First-principles data

- ThNI [Pnma]: G0W0 with the Bethe-Salpeter equation (from r2SCAN) energy of the lowest direct exciton by G0W0 and the Bethe-Salpeter equation 4.25 eV, calculated binding energy of the exciton that the optical gap counts 0.33 eV
- HgGaF5 [C2/c]: G0W0 with the Bethe-Salpeter equation (from r2SCAN) energy of the lowest direct exciton by G0W0 and the Bethe-Salpeter equation 4.97 eV, calculated binding energy of the exciton that the optical gap counts 1.14 eV
- CaHg3As6O18Br2 [P1]: G0W0 with the Wannier-Mott model (from r2SCAN) energy of the lowest direct exciton by G0W0 and the Bethe-Salpeter equation 3.58 eV
- LaBN2 [R-3c]: G0W0 with the Bethe-Salpeter equation (from r2SCAN) energy of the lowest direct exciton by G0W0 and the Bethe-Salpeter equation 3.22 eV
- LiMgHfNbO6 [R3]: G0W0 with the Bethe-Salpeter equation (from r2SCAN) energy of the lowest direct exciton by G0W0 and the Bethe-Salpeter equation 4.93 eV, calculated binding energy of the exciton that the optical gap counts 1.14 eV
- C4H2O2N4Se9 [C2]: G0W0 with the Bethe-Salpeter equation (from r2SCAN) energy of the lowest direct exciton by G0W0 and the Bethe-Salpeter equation 2.71 eV, calculated binding energy of the exciton that the optical gap counts 0.40 eV, binding energy of the lowest singlet exciton on G0W0's levels 0.40 eV
- Mg2BeSi3N6 [P1]: G0W0 with the Bethe-Salpeter equation (from r2SCAN) energy of the lowest direct exciton by G0W0 and the Bethe-Salpeter equation 6.57 eV, calculated binding energy of the exciton that the optical gap counts 0.34 eV
- ferroelectric Sn2P2S6: G0W0 with the Bethe-Salpeter equation (from r2SCAN) energy of the lowest direct exciton by G0W0 and the Bethe-Salpeter equation 3.11 eV, calculated binding energy of the exciton that the optical gap counts 0.24 eV